Task: estimate the HSE06 result for cubic Cu4SnZr (F-43m, No. 216).
Answer: calculated band-gap energy 0.00 eV